First-principles data

With DFT-HSE06, we obtain for the (112̄0) surface of ZrTiNb₂N₄ [P3m1, no. 156] (4.5 Å slab) (remark: doubtful: it includes the strain energy of another functional's geometry) a surface energy γ of 2.59 J m-2.

With DFT-r2SCAN, we obtain for the (001) surface of Mg4LaIr2 [P42/mnm] (10.0 Å film) a surface energy γ of 1.26 J m-2.

With DFT-PBEsol, we obtain for the (100) surface of Hf₂Ti₃Ge₄ [P2₁/c, no. 14] (12.9 Å slab) a surface energy γ of 1.90 J m-2.

Calculations on the (100) surface of TaMo₁₀ [C2/m, no. 12] (16.8 Å slab) with PET-OMat-S (machine-learned potential) yield a surface energy γ of 3.13 J m-2.

With SevenNet-l3i5 (machine-learned potential), we obtain for the (110) surface of Sc₃PdO [Cmcm, no. 63] (9.5 Å slab) a surface energy γ of 0.68 J m-2.

With HISS, we obtain for the (100) surface of Si₂CSn [Fmm2, no. 42] (12.8 Å slab) (remark: doubtful: it includes the strain energy of another functional's geometry) a surface energy γ of 1.14 J m-2.

Calculations on the (110) surface of CdZnS₂ [Pmc2₁, no. 26] (10.2 Å slab) with DFT (LDA) (remark: doubtful: it includes the strain energy of another functional's geometry) yield a surface energy γ of 0.55 J m-2.

With GAM, we obtain for the (101) surface of Nb₄GaSb₂ [I4/mcm, no. 140] (11.2 Å slab) (remark: doubtful: it includes the strain energy of another functional's geometry) a surface energy γ of 1.93 J m-2.

Calculations on the (110) surface of TiGeO₄ [C2/m, no. 12] (7.0 Å slab) with DFT-HSE06 yield a surface energy γ of 0.59 J m-2.

Calculations on the (110) surface of Cs₂LiFeCl₆ [Fm3̄m, no. 225] (10.6 Å slab) with DFT-HSE06 (remark: not the ground state) yield a surface energy γ of 0.15 J m-2.

Calculations on the (110) surface of Ca₃Zn₂Ge₄ [C2/m, no. 12] (11.7 Å slab) with r²SCAN+SOC (remark: doubtful: it includes the strain energy of another functional's geometry) yield a surface energy γ of 0.79 J m-2.

Calculations on the (100) surface of Pb₅S₃SeTe [Imm2, no. 44] (8.5 Å slab) with r²SCAN+rVV10+SOC (remark: doubtful: it includes the strain energy of another functional's geometry) yield a surface energy γ of 0.36 J m-2.